Calculated properties

| Compound | Symmetry | System | Method | Remark | Specific surface energy [J/m²] | measured |
|---|---|---|---|---|---|---|
| lanthanum nickel phosphide LaNi₂P₂ | I4/mmm, tetragonal | (100)-oriented surface, slab thickness = 7.9 Å | LDA | doubtful: it includes the strain energy of another functional's geometry | 1.5 | - |
| CrTiZrN3 | Imm2 | (010) surface, 6.6 Å film | r2SCAN | doubtful: it includes the strain energy of another functional's geometry | 1.3 | - |
| body-centered cubic Ta | - | (001)-oriented surface, slab thickness = 9.8 Å | PBEsol | - | 2.8 | Ta (Im-3m): mean surface energy = 2.5 J/m² (solid at melting point) |
| zirconium molybdenum nitride Zr₃MoN₄ | P6̄m2, hexagonal | (112̄0)-oriented surface, slab thickness = 6.2 Å | MACE-MPA-0 (machine-learned potential) | - | 1.8 | - |